Computed values

Q: What does hybrid DFT (HSE06) give for C14H14O3S (P-1, No. 2)?
A: The calculated smallest valence-to-conduction band separation at the same k-point is 3.51 eV and the calculated E_gap with SO coupling is 3.51 eV.

Q: What does hybrid DFT (HSE06) give for Na3PuV2S6 (C2/m)?
A: The calculated smallest valence-to-conduction band separation at the same k-point is 1.05 eV.

Task: estimate the hybrid DFT (HSE06) result for Rb2Na2ThS4 (C2/m, No. 12).
Answer: calculated smallest valence-to-conduction band separation at the same k-point 3.58 eV, calculated E_gap with SO coupling 3.57 eV and calculated lowest direct bandgap including spin-orbit interaction 3.57 eV

Task: estimate the GW (G₀W₀@r2SCAN) result for scandium thiophosphate (P-1, No. 2).
Answer: calculated smallest valence-to-conduction band separation at the same k-point 3.49 eV, spectral weight of the quasiparticle peak at the VBM 0.76 and quasiparticle weight at the conduction band minimum 0.76

Task: estimate the hybrid DFT (HSE06) result for AgGaGe2Se6 (Cc, No. 9).
Answer: calculated smallest valence-to-conduction band separation at the same k-point 2.19 eV and calculated E_gap with SO coupling 2.15 eV
In the lab, AgGaGe2Se6 (Fdd2) shows an optical gap of 2.24 eV (single crystal, 200 K). In the lab, AgGaGe2Se6 (phase not stated) shows an optical gap of 2.32 eV (single crystal, 100 K).

Q: What does hybrid DFT (HSE06) give for RbIn2PuBr6 (P1)?
A: The calculated smallest valence-to-conduction band separation at the same k-point is 2.85 eV.

Task: estimate the hybrid DFT (HSE06) result for Tl2HgGeTe4 (I-42m, No. 121).
Answer: calculated smallest valence-to-conduction band separation at the same k-point 0.69 eV, calculated E_gap with SO coupling 0.33 eV and calculated lowest direct bandgap including spin-orbit interaction 0.56 eV

Q: What does GW (G₀W₀@r2SCAN) give for CaTi2O4-type magnesium aluminum oxide?
A: The calculated smallest valence-to-conduction band separation at the same k-point is 8.73 eV, the spectral weight of the quasiparticle peak at the VBM is 0.82 and the quasiparticle weight at the conduction band minimum is 0.86.